Calculated properties

| formula | system | functional | remark | lower limit of log10 of the uptake-rate ratio Ru(0001)/Ta2O5 at 150 °C | orders of magnitude by which uptake on Ru(0001) is faster than on Ta2O5 at 150 °C, upper limit |
|---|---|---|---|---|---|
| bare ruthenium(0001) versus amorphous Ta2O5, OH coverage 4.7 nm⁻² | initial uptake of tricarbonyl(trimethylenemethane)ruthenium after the inhibitor aniline (100 Pa; a full layer wherever it stays), precursor gas at 10 Pa | transition-state theory on optB88-vdW//r2SCAN+rVV10 (no better than guessing on published processes) | r2SCAN+rVV10 missed its lab check on sticking probabilities; first steps on ideal surfaces, not a film's selectivity; one patch of a glass that a learned potential made; the limits are for a further step that takes 1 s or no time; the slab has a lower form; this approach missed its lab check on selectivity; uptake on Ru(0001) may be too high; uptake on Ta2O5 may be too low | 5.2 | 7.1 |